Computed values

| Formula | Space group | Case | Functional | Remark | Result |
|---|---|---|---|---|---|
| Bi3GaSe6 | R3m, No. 160 | - | r2SCAN+D3(BJ) | - | directional harmonic mean hole mass ⟨1/m_h*⟩⁻¹ 0.474 m₀ |
| K2TaBiO6 | Fm-3m | - | MS1 | doubtful | directional harmonic mean hole mass ⟨1/m_h*⟩⁻¹ 1.499 m₀ |
| AgH4MoNSe4 | I-4, No. 82 | - | rVV10 | - | directional harmonic mean hole mass ⟨1/m_h*⟩⁻¹ 0.974 m₀ |
| Rb3AuI2 | Immm, No. 71 | - | DFT-r2SCAN | - | directional harmonic mean hole mass ⟨1/m_h*⟩⁻¹ 3.593 m₀ |
| SrNbOsGa | F-43m | - | LAK | - | directional harmonic mean hole mass ⟨1/m_h*⟩⁻¹ 0.548 m₀ |
| Rb2LiZrOF5 | I4mm, No. 107 | - | AM05 | doubtful | directional harmonic mean hole mass ⟨1/m_h*⟩⁻¹ 2.886 m₀ |
| Cd6Se2TeS3 | P1, No. 1 | - | DFT-r2SCAN | - | directional harmonic mean hole mass ⟨1/m_h*⟩⁻¹ 0.303 m₀; Voigt–Reuss–Hill shear modulus 15.92 GPa; Hill-averaged Young's modulus 43.42 GPa; ν_VRH 0.364; polycrystalline longitudinal sound velocity 3.776 km/s |
| Au2ZnSiS2Te2 | C2, No. 5 | - | DFT-PBEsol | doubtful | directional harmonic mean hole mass ⟨1/m_h*⟩⁻¹ 0.671 m₀ |
| SrAg2S2 | I41/amd, No. 141 | - | DFT-r2SCAN | - | directional harmonic mean hole mass ⟨1/m_h*⟩⁻¹ 0.509 m₀ |
| ordered KAlSe1.5Te0.5 | C2, No. 5 | - | DFT-PBEsol | - | directional harmonic mean hole mass ⟨1/m_h*⟩⁻¹ 0.645 m₀; Voigt–Reuss–Hill shear modulus 7.80 GPa; Hill-averaged Young's modulus 21.16 GPa; ν_VRH 0.357; polycrystalline longitudinal sound velocity 3.190 km/s |
| ordered AgAl0.5Ga0.5O2 | P-3m1, No. 164 | superlattice with 1/1 periodicity | DFT-r2SCAN | doubtful | directional harmonic mean hole mass ⟨1/m_h*⟩⁻¹ 2.514 m₀ |
| MgGa2S3Te | P1, No. 1 | - | DFT (LDA) | doubtful | directional harmonic mean hole mass ⟨1/m_h*⟩⁻¹ 0.412 m₀ |
| ordered Cd0.5Zn0.5SiSbP | C2, No. 5 | - | DFT (LDA) | - | directional harmonic mean hole mass ⟨1/m_h*⟩⁻¹ 0.168 m₀; ΔE_mix vs. I-4 CdZnSi2P4 and I-4 CdZnSi2Sb4 61.95 meV per atom |
| CaAl2Ge2O8 | P-3 | - | SCAN+rVV10 | doubtful | directional harmonic mean hole mass ⟨1/m_h*⟩⁻¹ 5.060 m₀ |
| K2HfBr6 | C2/m | - | DFT-r2SCAN | doubtful | directional harmonic mean hole mass ⟨1/m_h*⟩⁻¹ 1.513 m₀ |
| YInN2 | Pmn21, No. 31 | - | DFT-r2SCAN | doubtful | directional harmonic mean hole mass ⟨1/m_h*⟩⁻¹ 1.392 m₀ |
| KAg3TiSe4 | P-43m, No. 215 | - | DFT-r2SCAN | - | directional harmonic mean hole mass ⟨1/m_h*⟩⁻¹ 0.661 m₀ |
| KLiHgTe2 | I-4m2, No. 119 | - | N12-SX | doubtful | directional harmonic mean hole mass ⟨1/m_h*⟩⁻¹ 0.286 m₀ |
| SrLiAs | P-6m2, No. 187 | - | MVS | - | directional harmonic mean hole mass ⟨1/m_h*⟩⁻¹ 0.545 m₀ |
| Lu2BiPO6 | R3m, No. 160 | - | r2SCAN+rVV10 | doubtful | directional harmonic mean hole mass ⟨1/m_h*⟩⁻¹ 5.419 m₀ |
| Sb2GeO5 | Cmc21, No. 36 | - | DFT-r2SCAN | doubtful | directional harmonic mean hole mass ⟨1/m_h*⟩⁻¹ 1.860 m₀ |
| ScNbO4 | C2/c, No. 15 | - | DFT-r2SCAN | doubtful | directional harmonic mean hole mass ⟨1/m_h*⟩⁻¹ 2.539 m₀ |
| Fr3ScF6 | I4/m | - | BEEF-vdW | doubtful | directional harmonic mean hole mass ⟨1/m_h*⟩⁻¹ 5.575 m₀ |
| Sr4Cl3FAt4 | I-42m, No. 121 | - | rVV10 | doubtful | directional harmonic mean hole mass ⟨1/m_h*⟩⁻¹ 0.777 m₀ |
| Be2SnPbP4 | I-4 | - | DFT-r2SCAN | - | directional harmonic mean hole mass ⟨1/m_h*⟩⁻¹ 0.205 m₀ |
| SrCF | C2/m, No. 12 | - | mBJ | doubtful | directional harmonic mean hole mass ⟨1/m_h*⟩⁻¹ 4.292 m₀ |
| CsRb2InI6 | R3, No. 146 | - | DFT-PBEsol | doubtful | directional harmonic mean hole mass ⟨1/m_h*⟩⁻¹ 5.508 m₀ |
| Mg6GeO8 | Fm-3m, No. 225 | - | DFT-PBEsol | - | directional harmonic mean hole mass ⟨1/m_h*⟩⁻¹ 1.128 m₀; Voigt–Reuss–Hill shear modulus 106.4 GPa; Hill-averaged Young's modulus 256.4 GPa; C11 261.9 GPa; C12 86.72 GPa |
| Mg2Hg2Te3Se | Fmm2 | - | MS0 | - | directional harmonic mean hole mass ⟨1/m_h*⟩⁻¹ 0.208 m₀; ΔE_mix vs. P-4m2 MgHgTe2 and P-4m2 MgHgSe2 5.329 meV per atom |
| KMg2Cd2Bi3 | R-3m, No. 166 | - | HISS | doubtful: the gap is so narrow that the bands may be inverted | directional harmonic mean hole mass ⟨1/m_h*⟩⁻¹ 0.044 m₀ |
| Li2Mg2TlGaO6 | C2, No. 5 | - | DFT-PBEsol | - | directional harmonic mean hole mass ⟨1/m_h*⟩⁻¹ 1.040 m₀; Voigt–Reuss–Hill shear modulus 76.54 GPa; Hill-averaged Young's modulus 191.8 GPa; ν_VRH 0.253; polycrystalline longitudinal sound velocity 6.198 km/s |
| Al3As2N | Cmc21, No. 36 | - | DFT-r2SCAN | - | directional harmonic mean hole mass ⟨1/m_h*⟩⁻¹ 0.522 m₀; highest Γ-point phonon frequency of the simulation cell 625.9 cm^-1; ΔE_mix vs. P63mc AlN and P63mc AlAs 153.2 meV per atom |